First-principles data

The point defect As_{O} in beta-Ga2O3 (space group C2/m, No. 12) (4-fold Ga-coordinated O site, mean distance 2.01 Å, total magnetic moment 0 μB for q = +3 and 1 μB for q = +2, metastable configuration for q = +2) was studied in HSE06 (remark: it has rearranged away from the named sites; one charge is never the lowest (negative U)), where its (+3/+2) CTL above the VBM equals 3.48 eV and its (+3/+2) CTL below the CBM equals 0.73 eV.
N1 Nb1 (space group Fm-3m, No. 225) (pure shear stress on the (001) plane in the [110] direction) was studied in r2SCAN (remark: in r2SCAN the structure is unstable, or nearly so, even before it's strained), where its length of the most stretched Nb–N bond at 0% shear strain equals 2.206 Å, its length of the most stretched Nb–N bond at 1.4% shear strain equals 2.206 Å, its length of the most stretched Nb–N bond at 3.5% shear strain equals 2.207 Å, its length of the most stretched Nb–N bond at 7% shear strain equals 2.212 Å, its length of the most stretched Nb–N bond at 10.5% shear strain equals 2.221 Å and its length of the most stretched Nb–N bond at 14% shear strain equals 2.232 Å.
the gas-phase dissociation MeCN → CN + CH3 (parent molecule: acetonitrile) was studied in r2SCAN-D4//ωB97X-D3(BJ) (remark: not checked against measurements), where its bond dissociation energy at 0 K equals 5.08 eV.
Within PBEsol (partly with r2SCAN force constants) + T-matrix and Boltzmann transport, the point defect H_{As} in zinc-blende InAs (space group F-43m, No. 216) (q = +2, H displaced from the lattice site on relaxation, similar to a vacancy–interstitial complex, without phonon–carrier scattering) (remark: the same calculation in r2SCAN missed its lab check on dopants that give free carriers; the defect's scattering is probably a little low; the host's gap nearly or wholly closes in this functional) is found to have a defect concentration giving ΔκL/κL,0 = −10% at room temperature of 1.9e+18 per cm³ and a defect concentration giving ΔκL/κL,0 = −50% at room temperature of 3.6e+19 per cm³.
a Ge dangling bond (backed by three Ge) near the interface of HfO2 on Ge(001) (0.4 Å into the Ge from interface 1, the upper (001) face of Ge against HfO2) was studied in HISS (remark: one site in one model; one charge is only metastable; a nearby site is lower; a lower state of another sort isn't counted; the same calculation in HSE06 failed its lab check on Si and SiC), where its (+1/0) charge transition level above the Ge VBM equals -0.10 eV.
a rearranged form of amorphous Si3N4 with F and NH, after replacing 3.4 N per nm² by 3 F each (1.16 nm² supercell) was studied in HSE06//r2SCAN+rVV10 (remark: a rebuilt layer, which a real surface needn't reach; one patch of a glass that a learned potential made), where its energy of the highest occupied electronic state in the slab's upper half, with the vacuum level at zero equals -8.61 eV and its vacuum-referenced CBM projected on the upper half of the slab equals -2.71 eV.
Within rev-vdW-DF2, CH3CHCH* → CH3CCH* + H* on N/Ti-terminated TiN(100) (remark: this method missed its lab check) is found to have a reaction barrier measured from the adsorbed reactant of 1.62 eV.
Within PBEsol ΔSCF on r2SCAN+rVV10 geometries, a C atom (bonded to N and 3 C) of gaseous (tert-butylimido)tris(diethylamido)tantalum (Ta(NtBu)(NEt2)3) (single molecule in vacuum) (remark: its lab check passed, but lacked some of these elements) is found to have a C 1s XPS binding energy on the vacuum scale with single-line experimental calibration of 290.94 eV and a XPS chemical shift of C 1s vs. C bonded to 4 H in CH4(g) of 0.10 eV.
Within RPBE-D3//r2SCAN+rVV10, NMe3 adsorbed on α-cristobalite SiO2(101) with 2.4 OSiMe3 and 2.4 OH per nm² (coverage 0.61 per nm², intact) (remark: not checked against measurements; distant slab atoms move, so it may depend on the cell's size; one of several forms of this termination) is found to have an electronic adsorption energy ΔE_ads, exothermic negative of -0.53 eV.
Within RPBE, ordered Mg-for-Si substitution (1 per 16 Si sites) in Si (space group Fd-3m, No. 227) (modeled as electrically neutral Si15Mg in a F-43m cell) is found to have an average lattice parameter a referred to the host unit cell of 5.563 Å.
the gas-phase reaction H2O2 → 2 OH was studied in CCSD(T)//PBE0-D3(BJ) (remark: not checked against measurements), where its ΔH_rxn at 298 K equals 201.4 kJ mol⁻¹.
Within r2SCAN-D4//ωB97X-D3(BJ), gaseous TiF2(NMe2)2 (name: bis(dimethylamido)difluorotitanium) (remark: not checked against measurements) is found to have a VIE of 8.17 eV, an adiabatic IE of 7.37 eV, an EA_adiab of 0.41 eV and an anion vertical detachment energy of 0.92 eV.
an isolated neutral Co–Hf atom pair (projectile: Hf, target: Co at rest, energy: lab frame, scattering: classical, potential: repulsive part, state: lowest found) was studied in scalar-relativistic r2SCAN (remark: not checked against measurements), where its nuclear stopping cross section per target atom at a projectile energy of 403 eV equals 574 eV Å², its nuclear stopping cross section per target atom at a projectile energy of 1209 eV equals 1150 eV Å², its nuclear stopping cross section per target atom at a projectile energy of 4029 eV equals 2290 eV Å² and its nuclear stopping cross section per target atom at a projectile energy of 12086 eV equals 3840 eV Å².
SiH2(NMe2)2 adsorbed on bare anatase TiO2(101) (coverage 0.86 per nm², intact) was studied in RPBE-D3//r2SCAN+rVV10 (remark: not checked against measurements; partly dissociated, with a bond stretched by over 18%), where its electronic adsorption energy ΔE_ads, exothermic negative equals -1.37 eV.
gaseous SrBr (name: strontium monobromide) was studied in r2SCAN-D4//ωB97X-D3(BJ) (remark: not checked against measurements), where its VIE equals 5.54 eV, its adiabatic IE equals 5.51 eV, its EA (vertical) equals 0.98 eV, its EA_adiab equals 1.04 eV and its anion vertical detachment energy equals 1.04 eV.
Within transition-state theory on rev-vdW-DF2//r2SCAN+rVV10, the reaction Mo(CO)6 → Mo(CO)5* + CO* at a full inhibitor layer of 2,2,6,6-tetramethyl-3,5-heptanedione (enol) (bound by Hthd → C11H19O2* + ½ H2; 1.3 per nm²), less one molecule per cell, on clean W(110) (1.48 nm² supercell, gas pressure 10 Pa) (remark: not checked against measurements; an upper limit; with estimated vibrations) is found to have a log10 of the net rate per site in s⁻¹ at 150 °C, ignoring competing reactions of 4.2, a log10 of the net rate per site in s⁻¹ at 250 °C, ignoring competing reactions of 4.2 and a log10 of the net rate per site in s⁻¹ at 350 °C, ignoring competing reactions of 4.1.
the gas-phase electron-impact dissociative ionization e + CFI2 → CFI⁺ + I + 2e was studied in PBE0-D3(BJ)//ωB97X-D3(BJ) (remark: not checked against measurements), where its 0 K thermochemical limit for the reaction equals 10.83 eV.
the HfBr2 adsorbate on the Hf/N-terminated HfN(100) facet was studied in r2SCAN+rVV10//rev-vdW-DF2 (remark: the same calculation in rev-vdW-DF2 missed its lab check), where its formation energy E_f with respect to solid hafnium and gaseous HBr and H2 equals -4.79 eV.
Within transition-state theory on RPBE//r2SCAN+rVV10, the reaction CH3* + H* → CH4(g) (recombinative desorption) at two neighbouring rebonded atoms at a step's foot (Si-CH3 and Ge-H) on otherwise Cl-covered Si(001)-2×1 with rebonded SB steps (4.73 nm² cell) (remark: r2SCAN+rVV10 missed its lab check on barriers) is found to have a log10 of the rate constant in s⁻¹ at 400 °C of -4.4, a log10 of the rate constant in s⁻¹ at 600 °C of -0.3, a log10 of the rate constant in s⁻¹ at 800 °C of 2.3 and a log10 of the rate constant in s⁻¹ at 1000 °C of 4.1.
Within r2SCAN, an In atom (bonded to 6 O at 2.10 to 2.35 Å) in amorphous In-Ga-Zn oxide (In:Ga:Zn = 3:1:1) (defect-free, quenched sample 2) (remark: such values missed their lab check, which had only other elements; a learned potential made the glass) is found to have an indium-115 quadrupolar coupling C_Q of -265 MHz and an asymmetry parameter of the nuclear quadrupole interaction of 0.56.
N-vacancy-assisted migration of N-site O in theta-TaN (path: the lowest for long-range travel within one plane) was studied in PBEsol (remark: not checked against measurements), where its migration energy equals 3.59 eV.
Within PBEsol ΔSCF on r2SCAN+rVV10 geometries, a Cl atom (in ClSi; bonded to Si) of reacted SiCl2 (split into ClSi (on Rh) and Cl (on Rh)) on clean Rh(111) (surface coverage 1.01 nm⁻²) (remark: its lab check passed, but had no case like this; other products may be lower) is found to have a Cl 2p3/2 BE (vs. EF, one-point calibration to experiment) of 198.99 eV.
Within HSE06 on r2SCAN+rVV10 geometries, a bilayer of α-In2Se3-type In2S3 (fourfold side down) on α-In2Se3-type In2S3 (fourfold side up) in AcBbA BaAcB stacking (sites labeled bottom to top, uppercase for anions and lowercase for cations) (remark: not checked against measurements; a layer's own planes slip at some shifts, so it may keep its form only by symmetry) is found to have a VBM with respect to the top-side vacuum level (at 0.25 of the way from Γ to M) of -7.746 eV, a layer 1 character of the valence-band maximum (bottom layer = 1) of 50 %, a layer 2 character of the valence-band maximum (bottom layer = 1) of 50 %, a zone-center conduction-band minimum (CBM) measured from the upper-surface vacuum level of -5.881 eV, a CBM weight on layer 1 from the bottom of 50 % and a CBM weight on layer 2 from the bottom of 50 %.
Within B2GP-PLYP-D3(BJ)//ωB97X-D3(BJ), the gas-phase dissociation Mo(tBu)Cl5 → Mo(tBu)Cl4 + Cl (remark: not checked against measurements; the neutral has a lower form) is found to have a bond dissociation energy at 0 K of 1.64 eV.